Crystal	Symmetry	System	Functional	Remark	Result
a-Ga-Zn-O (cation ratio Ga:Zn = 1:1)	-	Zn atom (with a share of the trapped electrons; neighbours O at 2.03, 2.09 and 2.36 Å; nearest metal Zn at 2.40 Å; 2.82 Å from the defect) at an O vacancy holding one H (charge -1; as H on metal; the missing O was bonded to 2 Ga and 2 Zn; nearest metals Ga at 1.7 Å, Zn at 2.1 Å, Ga at 2.3 Å, Zn at 2.4 Å and Zn at 2.8 Å)	HSE06 ΔSCF on r2SCAN geometries	not checked against measurements; a learned potential made the glass; it may ionize in a larger cell; metals trap two of the electrons; without the cell's charged background, about 0.2 eV higher per unit of positive charge	core-level Zn 2p binding-energy shift (relative to its element's mean in the defect-free film) -0.28 eV
a-In-Zn-O (cation ratio In:Zn = 1:5)	-	Zn atom (neighbours O at 1.93, 1.96 and 2.01 Å; H at 1.75 Å; nearest metal Zn at 2.85 Å; 1.75 Å from the defect) at an O vacancy holding one H (charge +1; as H on metal; the missing O was bonded to 2 In and 2 Zn; nearest metals Zn at 2.0 Å, Zn at 2.0 Å, In at 2.2 Å, In at 2.9 Å and Zn at 3.2 Å)	r2SCAN ΔSCF	not checked against measurements; a learned potential made the glass; without the cell's charged background, about 0.2 eV higher per unit of positive charge	core-level Zn 2p binding-energy shift (relative to its element's mean in the defect-free film) 0.25 eV
a-In–Ga–Zn–O with cation ratio In:Ga:Zn = 2:3:1	-	Zn atom (with a share of the trapped electrons; neighbours O at 1.97, 2.00 and 2.10 Å; nearest metal In at 2.54 Å; 1.42 Å from the defect) at an O vacancy (charge 0; the missing O was bonded to 2 In, 1 Ga and 1 Zn; nearest metals Zn at 1.4 Å, In at 1.8 Å, In at 2.3 Å, Ga at 2.7 Å and Ga at 3.8 Å)	HSE06 ΔSCF on r2SCAN geometries	not checked against measurements; a learned potential made the glass	core-level Zn 2p binding-energy shift (relative to its element's mean in the defect-free film) 0.27 eV
bilayer of a-HfO$_2$ on top of a-In$_3$GaZn$_2$O$_8$	-	Zn atom (bonded to 4 O at 1.91 to 2.07 Å; 2.1 Å from the defect's centre; 5.4 Å into the amorphous In3GaZn2O8 from the interface) at an O vacancy (charge 0; 4.0 Å into the amorphous In3GaZn2O8 from the interface) in a stack	r2SCAN ΔSCF on HSE06 geometries	atoms' shifts narrowly missed their lab check; one small model of the interface; includes a wider rearrangement of the stack; atoms move off their sites; the defect has rebonded away from its first site	core-level Zn 2p binding-energy shift (relative to the mean line inside the amorphous In3GaZn2O8 without the defect) 0.30 eV
a-In-Zn-O (cation ratio In:Zn = 1:3)	-	Zn atom (neighbours O at 1.94, 1.96 and 1.97 Å; H at 1.69 Å; nearest metal Zn at 2.66 Å; 1.69 Å from the defect) at an O vacancy holding two H (charge 0; as two H on metals; the missing O was bonded to 1 In and 3 Zn; nearest metals In at 2.0 Å, Zn at 2.1 Å, Zn at 2.1 Å, Zn at 2.3 Å and In at 3.3 Å)	LAK ΔSCF on r2SCAN geometries	not checked against measurements; a learned potential made the glass	core-level Zn 2p binding-energy shift (relative to its element's mean in the defect-free film) -0.37 eV
α-Al$_2$O$_3$	-	complex of a Zn-on-Al substitution and a F-on-O substitution, charge -2, atom: Zn with 3 O at 1.98 to 2.53 Å and 1 F at 2.17 Å, part of the defect	HSE06 ΔSCF on r2SCAN geometries	such values missed their lab check, which had only other elements	core-level Zn 2p binding-energy shift (relative to Zn on Al's site at charge -1) -0.50 eV
a-Ga-Zn-O (cation ratio Ga:Zn = 1:2)	-	Zn atom (with a share of the trapped electrons; neighbours O at 1.96 and 2.01 Å; nearest metal Zn at 2.45 Å; 1.54 Å from the defect) at an O vacancy with one H 3.9 Å away (charge -1; as H on metal; the missing O was bonded to 1 Ga and 3 Zn; the metals nearest to the vacant site are Zn at 1.5 Å, Zn at 1.6 Å, Zn at 1.8 Å, Zn at 2.0 Å and Zn at 3.3 Å)	r2SCAN ΔSCF	not checked against measurements; a learned potential made the glass; metals trap two of the electrons, and in HSE06 such forms are almost never as stable as charge +1; without the cell's charged background, about 0.2 eV higher per unit of positive charge	core-level Zn 2p binding-energy shift (relative to its element's mean in the defect-free film) 0.53 eV
zinc-blende ZnS	F$\bar{4}$3m	complex of H at an interstitial site and a Cl-on-S substitution, charge 0, atom: Zn with 1 H at 1.70 Å, 3 S at 2.33 to 2.48 Å and 1 Cl at 2.79 Å, 1.7 Å from the defect	PBEsol ΔSCF on r2SCAN geometries	such values missed their lab check, which had only other elements	core-level Zn 2p binding-energy shift (relative to the perfect crystal) -0.16 eV
amorphous In-Zn oxide (In:Zn = 2:1)	-	Zn atom (neighbours O at 1.99, 2.06, 2.08, 2.10 and 2.27 Å; nearest metal In at 2.82 Å), defect-free, quenched sample 4	r2SCAN ΔSCF	not checked against measurements; a learned potential made the glass	core-level Zn 2p binding-energy shift (relative to its element's mean in the defect-free film) -0.12 eV
a-In–Ga–Zn–O with cation ratio In:Ga:Zn = 2:1:3	-	Zn atom (neighbours O at 1.90, 1.93, 1.95 and 1.98 Å; nearest metal Zn at 2.87 Å), defect-free, melt-quenched sample 7	HSE06 ΔSCF on r2SCAN geometries	not checked against measurements; a learned potential made the glass	core-level Zn 2p binding-energy shift (relative to its element's mean in the defect-free film) -0.01 eV
a-In–Ga–Zn–O with cation ratio In:Ga:Zn = 5:1:3	-	Zn atom (with a share of the trapped electrons; neighbours O at 1.98, 2.00 and 2.04 Å; nearest metal In at 2.58 Å; 2.99 Å from the defect) at interstitial H (charge -1; as a hydroxyl; nearest metals In at 2.5 Å, In at 2.6 Å, In at 2.6 Å, Ga at 2.7 Å and Zn at 3.0 Å)	r2SCAN ΔSCF	not checked against measurements; a learned potential made the glass; it may ionize in a larger cell; metals trap two of the electrons, and in HSE06 such forms are almost never as stable as charge +1; without the cell's charged background, about 0.2 eV higher per unit of positive charge	core-level Zn 2p binding-energy shift (relative to its element's mean in the defect-free film) -0.09 eV
a-In-Zn-O (cation ratio In:Zn = 1:2)	-	Zn atom (neighbours O at 1.94, 1.94 and 1.98 Å; H at 1.81 Å; nearest metal Zn at 2.73 Å; 1.81 Å from the defect) at an O vacancy holding one H (charge +1; as H on metal; the missing O was bonded to 4 Zn; nearest metals Zn at 1.9 Å, Zn at 1.9 Å, Zn at 2.0 Å, Zn at 2.5 Å and Zn at 3.5 Å)	HSE06 ΔSCF on r2SCAN geometries	not checked against measurements; a learned potential made the glass; without the cell's charged background, about 0.2 eV higher per unit of positive charge	core-level Zn 2p binding-energy shift (relative to its element's mean in the defect-free film) 0.49 eV
a-In-Zn-O (cation ratio In:Zn = 5:1)	-	Zn atom (neighbours O at 1.91, 1.93, 1.96 and 2.15 Å; nearest metal Zn at 3.05 Å), defect-free, melt-quenched sample 6	r2SCAN ΔSCF	not checked against measurements; a learned potential made the glass	core-level Zn 2p binding-energy shift (relative to its element's mean in the defect-free film) -0.17 eV
a-In–Ga–Zn–O with cation ratio In:Ga:Zn = 2:1:2	-	Zn atom (neighbours O at 1.91, 1.93 and 2.05 Å; H at 1.70 Å; nearest metal Zn at 2.52 Å; 1.7 Å from the defect) at an O vacancy holding one H (charge +1; as H on metal; the missing O was bonded to 1 In and 3 Zn; nearest metals Zn at 1.9 Å, Zn at 2.3 Å, Zn at 2.5 Å, In at 2.8 Å and Zn at 3.8 Å)	HSE06 ΔSCF on r2SCAN geometries	not checked against measurements; a learned potential made the glass; without the cell's charged background, about 0.2 eV higher per unit of positive charge	core-level Zn 2p binding-energy shift (relative to its element's mean in the defect-free film) 0.34 eV
a-In–Ga–Zn–O with cation ratio In:Ga:Zn = 1:1:4	-	Zn atom (neighbours O at 1.94, 1.98 and 2.14 Å; H at 1.62 Å; nearest metal Zn at 2.93 Å; 1.62 Å from the defect) at an O vacancy holding one H (charge -1; as H on metal; the missing O was bonded to 1 Ga and 2 Zn; nearest metals Ga at 1.6 Å, Zn at 1.7 Å, Zn at 2.3 Å, Zn at 3.1 Å and Zn at 3.2 Å)	r2SCAN ΔSCF	not checked against measurements; a learned potential made the glass; metals trap two of the electrons, and in HSE06 such forms are almost never as stable as charge +1; without the cell's charged background, about 0.2 eV higher per unit of positive charge	core-level Zn 2p binding-energy shift (relative to its element's mean in the defect-free film) 0.19 eV
beta-Ga$_2$O$_3$	-	complex of a vacancy on the O sublattice and a Zn-on-Ga substitution, charge -1, on the O site with 3 Ga at 1.84 to 1.94 Å and the Ga site with 6 O at 1.94 to 2.07 Å, atom: Zn with 5 O at 1.98 to 2.15 Å, part of the defect	HSE06 ΔSCF on r2SCAN geometries	such values missed their lab check, which had only other elements	core-level Zn 2p binding-energy shift (relative to Zn on Ga's site at charge -1) 0.51 eV
a-In–Ga–Zn–O with cation ratio In:Ga:Zn = 1:4:1	-	Zn atom (neighbours O at 1.84, 1.85 and 1.98 Å; nearest metal In at 3.07 Å; 3.83 Å from the defect) at an O vacancy (charge +2; the missing O was bonded to 1 In and 2 Ga; nearest metals Ga at 2.1 Å, In at 2.1 Å, Ga at 2.6 Å, Ga at 3.0 Å and In at 3.5 Å)	r2SCAN ΔSCF	not checked against measurements; a learned potential made the glass; without the cell's charged background, about 0.2 eV higher per unit of positive charge	core-level Zn 2p binding-energy shift (relative to its element's mean in the defect-free film) 0.69 eV
a-In-Zn-O (cation ratio In:Zn = 1:1)	-	Zn atom (neighbours O at 1.93, 1.97 and 2.20 Å; H at 1.59 Å; nearest metal Zn at 2.78 Å; 1.59 Å from the defect) at an O vacancy with one H 2.2 Å away (charge -1; as H on metal; the missing O was bonded to 2 In and 1 Zn; the metals nearest to the vacant site are In at 1.6 Å, In at 1.8 Å, Zn at 2.3 Å, In at 3.2 Å and In at 3.3 Å)	r2SCAN ΔSCF	not checked against measurements; a learned potential made the glass; the structure isn't a minimum in HSE06; it may ionize in a larger cell; metals trap two of the electrons, and in HSE06 such forms are almost never as stable as charge +1; without the cell's charged background, about 0.2 eV higher per unit of positive charge	core-level Zn 2p binding-energy shift (relative to its element's mean in the defect-free film) 0.35 eV
a-Ga-Zn-O (cation ratio Ga:Zn = 5:1)	-	Zn atom (with a share of the trapped electrons; neighbours O at 2.02, 2.02 and 2.03 Å; nearest metal Ga at 2.43 Å; 2.66 Å from the defect) at interstitial H (charge -1; as a hydroxyl; nearest metals Ga at 2.3 Å, Ga at 2.4 Å, Ga at 2.6 Å, Zn at 2.7 Å and Ga at 3.1 Å)	HSE06 ΔSCF on r2SCAN geometries	not checked against measurements; a learned potential made the glass; metals trap two of the electrons; without the cell's charged background, about 0.2 eV higher per unit of positive charge	core-level Zn 2p binding-energy shift (relative to its element's mean in the defect-free film) -0.39 eV
a-In–Ga–Zn–O with cation ratio In:Ga:Zn = 1:3:6	-	Zn atom (neighbours O at 2.00, 2.04 and 2.10 Å; H at 1.64 Å; nearest metal Zn at 2.62 Å; 1.64 Å from the defect) at interstitial H (charge -1; as H on metal; nearest metals Zn at 1.6 Å, Zn at 1.7 Å, Zn at 2.9 Å, Zn at 3.1 Å and Zn at 3.2 Å)	LAK ΔSCF on r2SCAN geometries	not checked against measurements; a learned potential made the glass; usually not the lowest form at this charge; includes a lasting rearrangement of the glass; without the cell's charged background, about 0.2 eV higher per unit of positive charge	core-level Zn 2p binding-energy shift (relative to its element's mean in the defect-free film) 0.79 eV
bilayer of a-Al$_2$O$_3$ on top of a-InGaZn$_4$O$_7$	-	Zn atom (bonded to 3 O at 1.89 to 1.96 Å; 2.5 Å from the defect's centre; 3.1 Å into the amorphous InGaZn4O7 from the interface) at an O vacancy (charge +2; 2.2 Å into the amorphous InGaZn4O7 from the interface) in a stack	r2SCAN ΔSCF on HSE06 geometries	atoms' shifts narrowly missed their lab check; one small model of the interface	core-level Zn 2p binding-energy shift (relative to the same atom without the defect) 1.36 eV
a-Ga-Zn-O (cation ratio Ga:Zn = 1:5)	-	Zn atom (with a share of the trapped electrons; neighbours O at 1.98, 2.07 and 2.09 Å; nearest metal Zn at 2.54 Å; 1.74 Å from the defect) at an O vacancy (charge 0; the missing O was bonded to 4 Zn; nearest metals Zn at 1.3 Å, Zn at 1.7 Å, Zn at 1.8 Å, Zn at 2.9 Å and Zn at 3.5 Å)	HSE06 ΔSCF on r2SCAN geometries	not checked against measurements; a learned potential made the glass	core-level Zn 2p binding-energy shift (relative to its element's mean in the defect-free film) -0.17 eV
amorphous InGaZnO4	-	Zn atom (neighbours O at 1.94, 2.01 and 2.04 Å; H at 1.68 Å; nearest metal In at 2.94 Å; 1.68 Å from the defect) at an O vacancy holding one H (charge -1; as H on metal; the missing O was bonded to 3 In and 1 Zn; nearest metals In at 1.7 Å, Zn at 1.7 Å, In at 2.1 Å, In at 2.5 Å and Ga at 3.6 Å)	r2SCAN ΔSCF	not checked against measurements; a learned potential made the glass; it may ionize in a larger cell; metals trap two of the electrons, and in HSE06 such forms are almost never as stable as charge +1; without the cell's charged background, about 0.2 eV higher per unit of positive charge	core-level Zn 2p binding-energy shift (relative to its element's mean in the defect-free film) -0.17 eV
a-In–Ga–Zn–O with cation ratio In:Ga:Zn = 1:1:2	-	Zn atom (neighbours O at 1.86, 1.86 and 1.87 Å; nearest metal Zn at 2.93 Å; 2.38 Å from the defect) at an O vacancy (charge +2; the missing O was bonded to 1 Ga and 2 Zn; nearest metals Zn at 2.4 Å, Zn at 2.5 Å, Ga at 3.0 Å, Zn at 3.1 Å and Ga at 3.3 Å)	HSE06 ΔSCF on r2SCAN geometries	not checked against measurements; a learned potential made the glass; without the cell's charged background, about 0.2 eV higher per unit of positive charge	core-level Zn 2p binding-energy shift (relative to its element's mean in the defect-free film) 0.66 eV